NiFe3 [P4/mmm]; G0W0 from PBEsol; excited-electron lifetime at 2 eV from one-shot GW on top of PBEsol: 2.9 fs; electron λ_inel (2 eV, G₀W₀ on PBEsol): 1.0 nm; τh at 2 eV (G₀W₀, PBEsol starting point): 2.9 fs; majority-to-minority electron IMFP ratio λ↑/λ↓ at 2 eV from G₀W₀ with a PBEsol starting point: 23.0
AgAuZn2 [I-4m2], start: PBEsol; G0W0 from PBEsol; excited-electron lifetime at 2 eV from one-shot GW on top of PBEsol: 20.8 fs; electron λ_inel (2 eV, G₀W₀ on PBEsol): 24.8 nm; τh at 2 eV (G₀W₀, PBEsol starting point): 14.4 fs; hole inelastic mean free path at 2 eV (G0W0 on top of PBEsol): 15.1 nm; electron λ_inel (5 eV, G₀W₀ on PBEsol): 5.2 nm
Ir2Si [Fm-3m], start: PBEsol; G0W0 from PBEsol; excited-electron lifetime at 2 eV from one-shot GW on top of PBEsol: 7.3 fs; electron λ_inel (2 eV, G₀W₀ on PBEsol): 6.2 nm; τh at 2 eV (G₀W₀, PBEsol starting point): 2.5 fs; hole inelastic mean free path at 2 eV (G0W0 on top of PBEsol): 0.9 nm; electron λ_inel (5 eV, G₀W₀ on PBEsol): 2.4 nm
Rh2Fe3 [I4/mmm]; G0W0 from PBEsol; excited-electron lifetime at 2 eV from one-shot GW on top of PBEsol: 2.3 fs; electron λ_inel (2 eV, G₀W₀ on PBEsol): 1.2 nm; electron λ_inel (5 eV, G₀W₀ on PBEsol): 1.3 nm; τh at 2 eV (G₀W₀, PBEsol starting point): 4.2 fs; hole inelastic mean free path at 2 eV (G0W0 on top of PBEsol): 0.8 nm; majority-to-minority electron IMFP ratio λ↑/λ↓ at 2 eV from G₀W₀ with a PBEsol starting point: 28.6
CoFe2 [P-3m1], start: PBEsol; G0W0 from PBEsol; excited-electron lifetime at 2 eV from one-shot GW on top of PBEsol: 3.6 fs; electron λ_inel (2 eV, G₀W₀ on PBEsol): 1.2 nm; τh at 2 eV (G₀W₀, PBEsol starting point): 5.5 fs; hole inelastic mean free path at 2 eV (G0W0 on top of PBEsol): 0.8 nm; electron λ_inel (5 eV, G₀W₀ on PBEsol): 1.1 nm; majority-to-minority electron IMFP ratio λ↑/λ↓ at 2 eV from G₀W₀ with a PBEsol starting point: 27.0
RhFe3 [Fm-3m]; G0W0 from PBEsol; excited-electron lifetime at 2 eV from one-shot GW on top of PBEsol: 3.4 fs; electron λ_inel (2 eV, G₀W₀ on PBEsol): 1.2 nm; electron λ_inel (5 eV, G₀W₀ on PBEsol): 1.1 nm; τh at 2 eV (G₀W₀, PBEsol starting point): 3.6 fs; hole inelastic mean free path at 2 eV (G0W0 on top of PBEsol): 0.8 nm; majority-to-minority electron IMFP ratio λ↑/λ↓ at 2 eV from G₀W₀ with a PBEsol starting point: 23.5
TaHgS2 [P63/mmc], start: PBEsol; G0W0 from PBEsol; excited-electron lifetime at 2 eV from one-shot GW on top of PBEsol: 12.8 fs; electron λ_inel (2 eV, G₀W₀ on PBEsol): 7.3 nm; τh at 2 eV (G₀W₀, PBEsol starting point): 3.5 fs; hole inelastic mean free path at 2 eV (G0W0 on top of PBEsol): 1.1 nm; electron λ_inel (5 eV, G₀W₀ on PBEsol): 0.8 nm